When LuBO₃ (Cm, #8) is calculated with PBE, the net magnetic moment μ is 0.00 μB/atom.
When MnTa₃O₅ (P1̄, #2) is calculated with r²SCAN+U, the net magnetic moment μ is 0.00 μB/atom.
We ran r2SCAN on La₂CuNiO₅ (C2/m, #12) and found that its net magnetic moment μ is 0.00 μB/atom.
When Si₄H₉Cl₅ (P1, #1) is calculated with r²SCAN+D4, the net magnetic moment μ is 0.00 μB/atom.
We ran r2SCAN on Sc₃Ta₅V₁₆ (P4̄3m, #215) and found that its net magnetic moment μ is 0.37 μB/atom.
When AuGaO₂ (P6₃/mmc, #194) is calculated with HSE06, the net magnetic moment μ is 0.00 μB/atom.
When Cu₂ZnB₂S₅ (C222₁, #20) is calculated with r2SCAN, the net magnetic moment μ is 0.00 μB/atom.
We ran r2SCAN on SrCaAu₂Si₂ (P6̄m2, #187) and found that its net magnetic moment μ is 0.00 μB/atom.
When Na4In3I13 (P-43m) is calculated with PBE, the net magnetic moment μ is 0.00 μB/atom.
When La₃Mg₄Ag₂ (P6̄, #174) is calculated with PBE, the net magnetic moment μ is 0.00 μB/atom.
When InMoF₆ (R3̄, #148) is calculated with r2SCAN, the net magnetic moment μ is 0.00 μB/atom.
When Cr₃VSe₂S₄ (Imm2, #44) is calculated with r2SCAN, the net magnetic moment μ is 1.10 μB/atom.
We ran PBE on ScCoSi (Pnma, #62) and found that its net magnetic moment μ is 0.00 μB/atom.
We ran r²SCAN+rVV10 on Na₃Ni₁₀O₂₀ (P2/m, #10) (remark: the magnetic order is undecided) and found that its net magnetic moment μ is 0.00 μB/atom.
When TiB4 (Cmcm) is calculated with PBE, the net magnetic moment μ is 0.00 μB/atom.
When FePtGe2 (P21/m) is calculated with r2SCAN, the net magnetic moment μ is 0.00 μB/atom.
When Cs2KCd3P3 (P-62m) is calculated with r2SCAN, the net magnetic moment μ is 0.00 μB/atom.
When CsSnICl₂ (Cm, #8) is calculated with HSE06, the net magnetic moment μ is 0.00 μB/atom.
We ran r²SCAN+U on KMnAuCl6 (I-4) and found that its net magnetic moment μ is 0.00 μB/atom.
We ran r2SCAN on LuHf₂N₂ (P3̄m1, #164) and found that its net magnetic moment μ is 0.09 μB/atom.
We ran r²SCAN+rVV10 on Nd(OH)₃·H₂O (P2₁/m, #11) (remark: 4f moments left out) and found that its net magnetic moment μ is 0.00 μB/atom.
When YPd2Be2 (I4/mmm) is calculated with r2SCAN, the net magnetic moment μ is 0.00 μB/atom.
We ran r²SCAN+rVV10 on Ta₉W₄Os₃Se₂ (P4mm, #99) and found that its net magnetic moment μ is 0.00 μB/atom.
When BaMnSbF (R3̄m, #166) is calculated with PBE, the net magnetic moment μ is 0.00 μB/atom.